compound, space group, case, theory, result
BiIn2ScTe6, Cm, -, r2SCAN+D3(BJ), average of the 6 shortest interatomic distances from the Sc site 2.970 angstrom
Sn₂STe, Amm2, -, B3LYP, calculated energy gap 0.82 eV
Be2ZnHg5S8, C2, -, HSE06, "calculated direct gap Eg,dir 1.698 eV"
monoclinic Ba₂BiTaO₆, -, uniaxial strain ∥ [010]: -1.5%, PBEsol, V/N 15.4 Å^3/atom
Ge2Zn2STe3, P4/mmm, -, SevenNet-0 (machine-learned potential), elastic modulus C44 19.79 GPa; polycrystalline Poisson's ratio ν (Hill average) 0.269; polycrystalline longitudinal sound velocity 3.749 km/s; shear sound speed (polycrystalline) 2.108 km/s; Debye temperature derived from elastic moduli 241.3 K
AsOF, P2₁, -, AK13, electron effective mass 1.47 mₑ
Sr₃Al₃Si₂SbO₁₄, P321, +0.75% (0001) biaxial strain, HSE06, V/N 12.9 Å^3/atom
Co₄Ag₃, R3̄m, -, SevenNet-l3i5 (machine-learned potential), V/N 14.0 Å^3/atom
C₁₂H₁₆Cl₂AgN₄O₈, P1̄, -, SCAN+rVV10, V/N 9.4 Å^3/atom
C4H24Cl2N8NiO8S4, P-1, -, HSE06, calculated energy gap 4.90 eV
AcLaTl₂Te₃Se, C2/m, +0.5% (001) biaxial strain, PBEsol, direction-averaged hole mass mh (harmonic mean) 0.271 mₑ; ΔE vs. the undeformed cell 0.255 meV atom⁻¹; mean in-plane normal stress in the tension-positive convention 0.226 GPa
MnBeSeTe, P3m1, lattice parameters set to ZnBeSeTe values, r2SCAN, magnetic moment per atom 1.25 μB/atom
MnNi₁₀, C2/m, "uniaxial strain ∥ [010]: +3.6%, transverse dimensions constant", vdW-DF2, average DOS within approximately ±0.4 eV of the Fermi level 1.473 states/eV per atom; spin polarisation near the Fermi level -34.80 %; maximum local spin moment 3.052 Bohr magnetons
Rb₂K₂AuBr₂Cl, P2/m, +2.4% (001) biaxial strain, PET-OMAD-S (machine-learned potential), ΔE vs. the undeformed cell 2.369 meV atom⁻¹; mean in-plane normal stress in the tension-positive convention 0.428 GPa
Mg6TiO8, Fm-3m, -, PET-OMAD-S (machine-learned potential), V/N 10.0 Å^3/atom
La2SnI2, R-3m, -, optPBE-vdW, bulk modulus B0 20 GPa